Computed values

crystal; space group; system; experiment; functional; remark; result
KAgPbF₆; P312; -; -; DD-r2SCANH+SOC; -; calculated band gap 5.98 eV
Ni₂CuIn; P4/mmm; -; -; r2SCAN; without LO-TO splitting; highest zone-center phonon 247 cm⁻¹
ecandrewsite (ZnTiO₃); -; -1.2% biaxial strain in the (0001) plane; unstrained ZnTiO3 (R-3): static permittivity 20 (at 1 MHz); r2SCAN+D3(BJ)-ATM; -; static dielectric constant 22.3
RuGe₂; Pnnm; on the lattice of PtGe2; -; PBEsol; -; density of states within about 0.2 eV of the Fermi level 0.137 states/eV per atom
AgMgCuSe₂; P2/c; -; -; r2SCAN; -; mean distance from the Ag site to its 6 nearest neighbours 2.853 Å
Mn₂CSb; P6₃/mmc; -; -; r2SCAN; -; calculated band gap 0.00 eV
spinel Sc₂CdSe₄; -; -; -; PBEsol; -; volume 24.9 Å³ per atom
VTi2Se6; R-3; on the lattice of SnTi2Se6; -; r2SCAN+D3(BJ)-ATM; -; calculated band gap 0.00 eV
B11 TiCu; -; +3% biaxial strain in the (110) plane; -; HSE06; -; "density of states within about 0.2 eV of the Fermi level 0.476 states/eV per atom; mean Fermi velocity 4.695 10⁵ m/s; energy relative to the unstrained cell 21.09 meV/atom; mean in-plane stress, positive in tension 7.378 GPa"
ordered AlTlS₀.₅Se₁.₅; P3m1; -; -; PET-OMAD-S (machine-learned potential); -; bulk modulus 55 GPa
CaMgPH; P4/nmm; -; -; LDA (VWN); -; calculated band gap 1.01 eV
TaTe4; P4/mcc; +3.38% shear strain between [110] and [001]; -; r2SCAN; -; "mean distance to the nearest neighbour 2.882 Å; shortest distance from Ta to its first shell of neighbours 2.881 Å; longest distance from Ta to its first shell of neighbours 2.901 Å"